compound & system & method & remark & shortest nonbonded distance from adsorbate Si to surface F [Å] & largest change in Si-Cl bond length on adsorption [Å] \\
\hline
SiCl4 on an a-SiO2 slab with a surface density of 4.1 F per nm² & non-dissociative adsorption, θ = 0.69 nm⁻² & r²SCAN+rVV10 & one small patch, and a learned potential made the glass; the surface is metastable, as it has a lower form & 3.19 & -0.007 \\